First-principles data

* 4H-silicon carbide, V_Si defect, 4H polytype, charge -3, spin 1/2, on the quasi-cubic site of Si, about Cs symmetry: PBEsol on HSE06 geometries (remark: a mean over unlike nuclei or directions) sum of C atomic spin populations 0.93 electrons, sum of Si atomic spin populations 0.07 electrons